Calculated properties

At the GGA-PBE level, Co1 Cu1 (P3m1) (cell parameters taken from RhCo) shows a ⟨dNN⟩ of 2.544 Å and a mean Cu-site bond distance (CN = 12) of 2.644 Å. According to GGA-PBEsol, Ga2 In1 P3 (R3) (cell parameters taken from InGa₂As₃) has a ⟨dNN⟩ of 2.475 Å and a mean P-site bond distance (CN = 4) of 2.516 Å. At the GGA-PBE level, CdHgTe2 (P3m1) (+3.6% shear strain between [11-20] and [1-100]) shows a ⟨dNN⟩ of 2.867 Å, a d_min(Hg–first shell) of 2.868 Å and a maximum first-shell Hg–neighbour separation r_max of 2.888 Å. At the GGA-PBEsol level, ordered Mg₀.₇₅Zn₀.₂₅Te₀.₈₇₅Se₀.₁₂₅ (Imm2) (under biaxial strain of -2.25% in the (001) plane, other dimensions fixed) shows a ⟨dNN⟩ of 2.657 Å, a d_min(Mg–first shell) of 2.574 Å and a maximum first-shell Mg–neighbour separation r_max of 3.036 Å. According to GGA-PBEsol, C4 Mo1 Nb1 W2 (Pmm2) (cell parameters taken from CrW₂NbC₄) has a ⟨dNN⟩ of 2.149 Å and a mean Mo-site bond distance (CN = 6) of 2.162 Å. At the GGA-PBEsol level, a two-dimensional crystal of Re2 S3 Se3 W1 (isotropic in-plane strain of +2%) shows a ⟨dNN⟩ of 2.426 Å, a vertical height h between the lowest and highest atoms of 3.370 Å, a d_min(W–first shell) of 2.416 Å and a maximum first-shell W–neighbour separation r_max of 2.557 Å. At the GGA-PBEsol level, As1 Ce1 Ir1 (P6₃/mmc) (cell parameters taken from CeNiAs) shows a ⟨dNN⟩ of 2.573 Å and a mean Ir-site bond distance (CN = 3) of 2.334 Å. At the DFT-LDA level, Hf2WTaO8 (Cmmm) (-3% biaxial strain in the (001) plane, other dimensions held) shows a ⟨dNN⟩ of 1.977 Å, a d_min(Ta–first shell) of 1.948 Å and a maximum first-shell Ta–neighbour separation r_max of 2.009 Å. According to GGA-PBEsol, AgCuPdSn (F-43m) (on the lattice of AgCuNiSn) has a ⟨dNN⟩ of 2.679 Å and a mean Pd-site bond distance (CN = 8) of 2.679 Å. According to r²SCAN, a two-dimensional crystal of Bi1 Cl1 Te1 has a ⟨dNN⟩ of 2.702 Å, a vertical height h between the lowest and highest atoms of 4.398 Å, a lattice parameter along the a axis of 4.086 Å, a cell parameter along the b axis of 7.528 Å and a mean first-shell distance at the Bi site of 2.603 Å. According to GGA-PBE, B2 Co3 Lu1 (P6/mmm) (cell parameters taken from ScCo₃B₂) has a ⟨dNN⟩ of 2.176 Å and a mean Lu-site bond distance (CN = 20) of 2.861 Å. According to GGA-PBE, Cu1 F1 O1 Pb1 (P4/nmm) (cell parameters taken from BaCuOF) has a ⟨dNN⟩ of 2.385 Å and a mean Pb-site bond distance (CN = 4) of 2.576 Å. According to GGA-PBE, In2 N5 Sc2 Y1 (R-3m) (under biaxial strain of -1.5% in the (0001) plane, other dimensions fixed) has a ⟨dNN⟩ of 2.300 Å, a d_min(N–first shell) of 2.258 Å and a maximum first-shell N–neighbour separation r_max of 2.348 Å. According to GGA-PBEsol, ZrTaSi2 (Pmm2) (on the lattice of TiTaSi2) has a ⟨dNN⟩ of 2.577 Å and a mean Zr-site bond distance (CN = 12) of 2.785 Å. At the GGA-PBEsol level, Co3 Mn2 Pd1 (P3m1) (+6.75% shear, axes [0001] and [11-20]) shows a ⟨dNN⟩ of 2.385 Å, a d_min(Pd–first shell) of 2.515 Å and a maximum first-shell Pd–neighbour separation r_max of 2.727 Å. According to GGA-PBE, ordered In₀.₆Al₀.₄N (R3m) (cell parameters taken from In₃Ga₂N₅) has a ⟨dNN⟩ of 2.029 Å and a mean Al-site bond distance (CN = 4) of 2.014 Å.